Simulation summary

Within DFT-LDA, ZrO2 in space group Pca2₁ (No. 29) ((011)-oriented film under -3% epitaxial (biaxial) strain, coherent switching in which polar and spacer layers interchange) (remark: not checked against measurements) is found to have a switching barrier of 22.1 meV per formula unit and a spontaneous polarization (half the charge switched along c) of 60.8 μC/cm². Sc/Cl co-substituted polar orthorhombic ZrO2, Sc at 6.25% of the cation sublattice and Cl at 3.12% of the anion sublattice (unstressed, one Zr30Sc2O62Cl2 SQS, uniform polarization inversion, polar → tetragonal → reversed polar) was studied in DFT-LDA (remark: not checked against measurements), where its switching barrier equals 54.8 meV per formula unit, its energy of the reversed state relative to the start, with the dopants left in place equals 19.6 meV per formula unit and its spontaneous polarization (half the charge switched along c) equals 54.3 μC/cm². w-AlN with 6.25% Si and 2.08% compensating vacancies on the cation sublattice ((0001) layer, +1% biaxial strain, one quasi-random Al44Si3N48 structure, lowest polarization-inversion path found with no constraint on the path, 48 formula units) was studied in r²SCAN+rVV10 (remark: not checked against measurements), where its switching barrier equals 67.0 meV per formula unit. polar orthorhombic (Pca21) HfO2 with La on 12.5% of the cation sites and compensating vacancies on 3.12% of the O sites, with the dopants filling adjacent cation planes in turn, normal to the polar phase's a axis (stress-free, Hf28La4O62 cell, lowest unconstrained path found for polarization reversal in 32 formula units) was studied in DFT-LDA (remark: not checked against measurements), where its switching barrier equals 58.0 meV per formula unit. polar orthorhombic (Pca21) HfO2 with Gd on 12.5% of the cation sites and F on 6.25% of the anion sites (stress-free, one quasi-random Hf28Gd4O60F4 cell, uniform polarization reversal with the polar and spacer layers swapping roles) was studied in r2SCAN meta-GGA (remark: not checked against measurements; another path to the same state is lower), where its switching barrier equals 89.6 meV per formula unit. (Mg, Ge)-codoped w-GaN with Mg on 12.5% and Ge on 12.5% of cation sites (no applied stress, one quasirandom Ga36Mg6Ge6N48 supercell, lowest-energy route found for polarity inversion of 48 f.u., path unconstrained) was studied in r2SCAN meta-GGA (remark: not checked against measurements), where its switching barrier equals 99.5 meV per formula unit. Within r²SCAN+rVV10, wurtzite ZnS with 16.7% Mg on the cation sublattice (no applied stress, one quasirandom Zn40Mg8S48 supercell, lowest-energy route found for polarity inversion of 48 f.u., path unconstrained) (remark: not checked against measurements) is found to have a switching barrier of 78.9 meV per formula unit. Pca2₁ Hf0.5Zr0.5O2 with 3.12% Zn on cation sites, compensated by vacancies on 1.56% of O sites (uniform cation-plane-crossing switching path through Pbcm (oxygen crosses), (001) film, ε_biax = +2%, one quasirandom Zr16Hf15ZnO63 cell) was studied in DFT-LDA (remark: not checked against measurements), where its switching barrier equals 139.0 meV per formula unit, its energy of the reversed state relative to the start, with the dopants left in place equals 0.4 meV per formula unit and its spontaneous polarization (half the charge switched along c) equals 67.8 μC/cm². Within HSE06 on r²SCAN+rVV10 geometries, polar orthorhombic (Pca21) HfO2 with Ca on 3.12% of the cation sites and Ta on 6.25% of the cation sites (stress-free, one quasi-random Hf29Ta2CaO64 cell, lowest unconstrained path found for polarization reversal in 32 formula units) (remark: not checked against measurements) is found to have a switching barrier of 66.6 meV per formula unit. wurtzite BeO with 16.7% Mg on the cation sublattice (no applied stress, one quasirandom Be40Mg8O48 supercell, lowest-energy route found for polarity inversion of 48 f.u., path unconstrained) was studied in DFT (PBEsol) (remark: not checked against measurements), where its switching barrier equals 40.8 meV per formula unit. Pca2₁ HfO2 with 6.25% Ho on cation sites, compensated by vacancies on 1.56% of O sites (fully relaxed, one Hf30Ho2O63 SQS, uniform shift-across (SA) switching path through Pbcm, O passing through the cation planes) was studied in r2SCAN meta-GGA (remark: not checked against measurements), where its switching barrier equals 175.6 meV per formula unit, its energy of the reversed state relative to the start, with the dopants left in place equals 3.2 meV per formula unit and its spontaneous polarization (half the charge switched along c) equals 68.4 μC/cm². Within DFT-LDA, Y/H co-substituted polar orthorhombic ZrO2, Y at 6.25% of the cation sublattice and H at 3.12% of the anion sublattice (unstressed, one Zr30Y2O62H2 SQS, uniform polarization inversion, polar → tetragonal → reversed polar) (remark: not checked against measurements) is found to have a switching barrier of 37.5 meV per formula unit, an energy of the reversed state relative to the start, with the dopants left in place of 16.8 meV per formula unit and a spontaneous polarization (half the charge switched along c) of 51.7 μC/cm².